Simulation summary

In6Ga2P2As5Te in Cm, two dopants in close proximity | SG4 | calculated energy gap between occupied and unoccupied states: 0.000 eV
Ba3MoO6 in C2/m, (010) surface, 12.1 Å film | PBEsol (remark: doubtful: the cells may differ in a second way, such as a distortion that only some of them made, so their differences needn't come from the stated change) | IP: 4.7 eV
CaHf2Ir2 in I4/mmm, (100) facet, 4.4 Å slab | PBEsol | E_vac − E_F: 3.4 eV
Hf3N in R-3c | PET-OMAD-S (machine-learned potential) | elastic stiffness coefficient c44: 84.98 GPa | Poisson's ratio (Hill): 0.276 | longitudinal sound velocity v_l (polycrystalline): 4.227 km s⁻¹ | shear sound speed (polycrystalline): 2.351 km s⁻¹ | θ_D from the mean sound velocity: 304.0 K
Sr2HfSnO6 in I4/m, (100) facet, 8.5 Å slab | SevenNet-0 (machine-learned potential) | E_surf: 1.1 J/m2
MnRh5Se8 in I-4m2, neutral point defect V_Rh (6-fold site), 28-atom host supercell | PBEsol | average outward relaxation of the first-neighbor shell around the defect: 0.007 Å | largest atomic shift in the host crystal: 0.108 Å
Hf4SiP in P4/mcc, (101) facet, 8.1 Å slab | PBEsol | E_vac − E_F: 3.5 eV
Mg5Sc3 in Cmmm, point defect Ta_Sc (14-fold site), site fraction 1/12 | r2SCAN | cell length a: 7.274 Å | cell length b: 9.989 Å | unit-cell edge length c: 4.966 Å | ⟨d⟩ from the doped site to its 14 NNs: 3.228 Å | relative change in volume per atom: -2.042 %
CaIr2Sn2 in P4/nmm | PET-MAD-S 1.6 (machine-learned potential) | E_form: -0.5 eV per atom
SrAl in P63/mmc, (10-10) surface, 11.6 Å film | MS-PBEl | E_vac − E_F: 2.6 eV
Fe2Co3PtNi2 in Cmmm | HSE06 (remark: doubtful: the cell isn't fully relaxed) | calculated band gap E_g: 0.0 eV
Ti2Pd2InSb in Fdd2, point defect Cd_In, site fraction 1/4 | MACE-MPA-0 (machine-learned potential) | energy of substitution: 0.7 eV
YMn3Al4O12 in Im-3 | PBEsol (remark: not the ground state) | calculated widest band gap in the vicinity of the Fermi level: 1.904 eV | calculated energy gap between occupied and unoccupied states: 1.904 eV
Nb4MnRuIr6 in C2/m | r2SCAN | near-Fermi-level density of states (DOS, window half-width ≈ 0.4 eV): 0.552 states/eV per atom | spin polarization near E_F: -18.76 % | maximum spin magnetic moment on a single atom: 3.272 Bohr magnetons | ΔH_mix relative to Nb2RuIr3 (Cmmm) and Nb2MnIr3 (Cmmm): 1.118 meV/atom
Pd4Cu5 in Immm, (010) facet, 8.0 Å slab | HSE06 | near-Fermi-level density of states (DOS, window half-width ≈ 0.2 eV): 0.363 states/eV per atom
Cu4O3 in I41/amd, point defect N_O (site 1 of 2), 8.33% N substitution | LDA+U | near-Fermi-level density of states (DOS, window half-width ≈ 0.4 eV): 0.188 states/eV per atom | spin polarization near E_F: -58.82 % | net μ_spin per cell: 1.001 Bohr magnetons | maximum spin magnetic moment on a single atom: 0.601 Bohr magnetons
SrAg9Zn3 in P-1, neutral point defect V_Ag (14-fold site), 26-atom cell, μ_i = μ_i(pure element) | PBEsol | energy of formation: 0.8 eV
RuGa2 in Fddd | HSEsol | calculated smallest valence-to-conduction band gap at the same k-point: 1.504 eV
Nb6Mo5Al in Immm, (001) surface, 6.8 Å film | PBEsol | near-Fermi-level density of states (DOS, window half-width ≈ 0.2 eV): 1.127 states/eV per atom
Ba2In2Bi2P in C2/m, (010) facet, 8.6 Å slab | r2SCAN | E_surf: 0.5 J/m2
Li3PTe2Se2 in Pc | PBEsol | ρ: 3.781 g/cm3 | mean distance to the closest neighbouring atom: 2.385 Å | cell length a: 6.698 Å | cell length b: 7.245 Å | unit-cell edge length c: 10.59 Å | angle β between the conventional lattice vectors a and c: 127.3 deg
La2Rh4AlGe3 in P-4m2, neutral Rh vacancy (site 3 of 3), 30-atom cell | r2SCAN+D3(BJ)-ATM+SOC | near-Fermi-level density of states (DOS, window half-width ≈ 0.4 eV): 0.571 states/eV per atom
CaZrP2 in R-3m | r2SCAN | cell length a: 3.859 Å | unit-cell edge length c: 19.82 Å
Ta4Pt in I4/m | PET-OMAD-S (machine-learned potential) | elastic stiffness coefficient c44: 82.68 GPa | Poisson's ratio (Hill): 0.359 | longitudinal sound velocity v_l (polycrystalline): 4.061 km s⁻¹ | shear sound speed (polycrystalline): 1.905 km s⁻¹ | θ_D from the mean sound velocity: 248.0 K